Task: estimate the PET-OMat-S (machine-learned potential) result for Ta₃Co₅ [Cmmm] (-2.4% strain applied along the [010] axis).
Answer: volume 13.1 Å³/atom

Q: What does SevenNet-0 (machine-learned potential) give for ordered Cs₂Sr₀.₅Ca₀.₅MgBi₂ [Fmm2]?
A: The volume is 44.0 Å³/atom.

Task: estimate the r2SCAN result for Ba₂PtO₂F₂ [I4/mmm] ((110)-plane biaxial strain: -2.4%).
Answer: volume 16.9 Å³/atom

Task: estimate the PBEsol result for Al3S4 [C2/m].
Answer: density of states within about 0.2 eV of the Fermi level 0.197 states/eV per atom

Q: What does MACE-MPA-0+D3(BJ) (machine-learned potential) give for strontium indate (SrIn₂O₄) [I4/mmm]?
A: The shear modulus (Hill average) is 43.50 GPa, the Young's modulus (Hill average) is 115.3 GPa, the elastic constant C11 is 182.1 GPa, the elastic constant C12 is 31.06 GPa, the elastic constant C13 is 78.79 GPa and the elastic constant C33 is 304.0 GPa.

Task: estimate the PBEsol result for SrFe₂Se₆ [P3̄1m] (1 GPa) (remark: doubtful: the cells may differ in a second way, such as a distortion that only some of them made, so their differences needn't come from the stated change).
Answer: volume 21.9 Å³/atom

Task: estimate the SCAN+rVV10 result for HfPt₂S₃Se₃ [P3m1].
Answer: hole mass (harmonic mean over directions) 0.262 m_e

Task: estimate the HSE06 result for HfTaV2O6 [R3].
Answer: theoretical band gap 0.00 eV